Calculated properties

crystal  space group  case  functional  remark  result
Y2O2(CN2)  P-3m1  -  HSE06  -  computed E$_{g}$ 5.2 eV
Ti$_{3}$Mn$_{2}$Cd intermetallic  #123  -  r2SCAN  -  modulus of elasticity in shear 57 GPa; Young's modulus E 150 GPa
CuGaGeTe4  I-4  -  r2SCAN  -  bulk elastic modulus 36 GPa
potassium praseodymium telluride (KPrTe$_{4}$)  #125  -  Boltzmann equation in r2SCAN  -  coherence fraction κ$_{C}$/(κ$_{P}$ + κ$_{C}$) at 300 K from r2SCAN BTE calculations 8.48 %; highest-to-lowest directional ratio of lattice thermal conductivity κ$_{l}$ at 300 K obtained by solving the BTE with r2SCAN force constants 3.35; lowest principal lattice thermal conductivity at 300 K from the phonon Boltzmann equation with r2SCAN force constants 0.45 W m⁻¹ K⁻¹; mean relative phonon linewidth at 300 K (BTE, r2SCAN) 2.70 %; lattice thermal conductivity (κ$_{xx}$ + κ$_{yy}$ + κ$_{zz}$)/3 at 300 K (r2SCAN, BTE) 1.16 W m⁻¹ K⁻¹; average lattice thermal conductivity at 300 K for a grain size of 20 nm (r2SCAN) 0.641 W m⁻¹ K⁻¹
As$_{4}$O$_{5}$Cl$_{2}$(10$\bar{1}$) surface  #14  -  r2SCAN+rVV10  perhaps lowered by a distortion  surface energy 0.1 J m⁻²
iridium gallium silicide (IrGa$_{2}$Si$_{2}$)  #12  -  r2SCAN  -  modulus of elasticity in shear 41 GPa; Young's modulus E 111 GPa
bismuth palladium oxide (Bi$_{2}$PdO$_{4}$)  #130  -  strained cells' stresses (r2SCAN)  -  P-wave modulus M as provided to AMSET 85 GPa
AlGeTe$_{3}$  #162  -  r2SCAN+D4  -  net magnetization 0.0 μB per atom
Fe$_{5}$Co$_{6}$Al intermetallic  #71  (100) face  r2SCAN  -  surface energy 2.7 J m⁻²
Ti8C5  R-3m  -  phonons alone in r2SCAN, at 300 K  -  electron mean free path λ at 300 K (r2SCAN, with any SOC correction) 9.5 nm; phonon-limited electrical resistivity at 300 K (r2SCAN, including any spin-orbit correction) 43.49 micro-ohm cm
hafnium tantalum carbide (Hf$_{5}$TaC$_{6}$)  #12  (10$\bar{1}$) face  r2SCAN  -  surface energy 1.8 J m⁻²
NdSCl  P21/c  -  HSE06  4f levels left out  computed E$_{g}$ 3.6 eV